First-principles data

Formula & Space group & Case & Theory & Density of states within about 0.2 eV of the Fermi level [states/eV per atom] \\
\hline
tetragonal SrIr$_{2}$Si$_{2}$ & P4/nmm & (1 0 0) surface, 6.2-Å-thick slab & r2SCAN meta-GGA & 0.430 \\